Computed values

| Compound | Space group | Case | Method | Remark | Substitution energy E<sub>sub</sub> [eV] |
|---|---|---|---|---|---|
| orthorhombic AgTaS<sub>3</sub> | Cmcm | Mg<sub>Ag</sub>, 1 of 6 replaced | PET-OMat-S (machine-learned potential) | - | -1.77 |
| orthorhombic Ta<sub>2</sub>AuAl | Immm | Cu<sub>Au</sub>, 1 of 9 replaced | optPBE-vdW | doubtful: it includes the strain energy of another functional's geometry | 0.66 |
| Cd5HgS4Te2 | P1 | As substituting for S (site 3 of 4), 1 in 16 | PET-OMAD-S+D3(BJ) (machine-learned potential) | - | 1.96 |
| triclinic ordered CuIn<sub>0.5</sub>Al<sub>0.5</sub>SSe | P1 | Pb<sub>In</sub>, 1 of 4 replaced | WC | doubtful: it includes the strain energy of another functional's geometry | 1.19 |
| orthorhombic CoPdNi<sub>6</sub> | Cmmm | Cu<sub>Ni</sub> (site 3 of 3), 1 of 24 replaced | GGA-PBEsol | - | 0.19 |
| cubic Ru<sub>3</sub>Sn<sub>7</sub> | Im-3m | Cu<sub>Sn</sub> (7-fold site), 1 of 28 replaced | GGA-PBEsol | doubtful | 2.01 |
| tetragonal Fe<sub>9</sub>PtNi<sub>2</sub> | P4/mmm | Al<sub>Fe</sub> (next to 8 Fe), 1 of 18 replaced | r²SCAN | doubtful: it includes the strain energy of another functional's geometry | 0.79 |
| orthorhombic WTi<sub>2</sub>O<sub>6</sub> | C222 | Nb<sub>W</sub>, 1 of 4 replaced | r2SCAN+D3(BJ)-ATM | doubtful: it includes the strain energy of another functional's geometry | -2.90 |
| tetragonal AgCuHgSiS<sub>4</sub> | I-4 | Cl<sub>S</sub>, 1 of 16 replaced | GGA-PBEsol | doubtful | 0.41 |
| alpha-cristobalite SiO2 | P41212 | Cd substituting for Si, 1 in 8 | GGA-PBEsol | - | 10.40 |
| C15 TiCr<sub>2</sub> | - | Zr<sub>Cr</sub>, 1 of 16 replaced | r²SCAN | - | 1.70 |
| monoclinic Sb<sub>2</sub>AsS<sub>2</sub> | C2/m | Zn<sub>Sb</sub> (3-fold site), 1 of 12 replaced | HSE | doubtful: it includes the strain energy of another functional's geometry | 0.67 |
| rhombohedral KZn4P3 | R-3m, rhombohedral | Ga-for-Zn substitution (GaZn) (4-fold site), 1 of 16 replaced | r2SCAN+D4+SOC | doubtful: it includes the strain energy of another functional's geometry | 0.66 |
| cubic GdAuCu<sub>4</sub> | F-43m | Zn<sub>Cu</sub>, 1 of 16 replaced | SevenNet-0 (machine-learned potential) | - | -0.12 |
| L12 TiRh<sub>3</sub> | - | Cu<sub>Rh</sub>, 1 of 24 replaced | r2SCAN-L | doubtful: it includes the strain energy of another functional's geometry | 0.47 |
| Cd4Zn2S3Te3 | P3m1 | Hg substituting for Cd (site 2 of 4), 1 in 12 | GGA-PBEsol | - | 0.78 |